Calculated properties

Formula, Symmetry, Case, Functional, Remark, Net p spin on the atom (in its PAW sphere) [electrons]
wurtzite gallium(III) nitride, #186, "O–vacancy defect pair (O_N–V_N), charge +1, spin 1/2, about Cs symmetry, nucleus: N with 4 Ga at 1.94 to 1.95 Å, 3.73 Å from the atom with the most spin, mean of 2 alike", HSE, -, 0.018
alpha-aluminum oxide, -, "Ca–vacancy defect pair (Ca_Al–V_Al), charge -3, spin 1/2, about C1 symmetry, nucleus: O with 2 Al at 1.79 to 1.83 Å and 1 Ca at 2.07 Å, with the most spin", HSE, -, 0.560
MgO, Fm-3m, "Li on Mg's site next to Na on Mg's site, charge 0, spin 1, about C2v symmetry, nucleus: O with 5 Mg at 2.07 to 2.13 Å and 1 Li at 2.11 Å, 3.02 Å from the atom with the most spin, mean of 2 alike", HSE, "HSE06, which gave the structure, may spread the hole too far", 0.073
baddeleyite-type hafnia, -, "C–Ta defect pair (C_O–Ta_Hf), charge 0, spin 1/2, on the O site with 4 Hf at a mean 2.20 Å, about C1 symmetry, nucleus: O with 3 Hf at 2.04 to 2.15 Å, 2.9 Å from the atom with the most spin", HSE, this charge is never the stable one, 0.020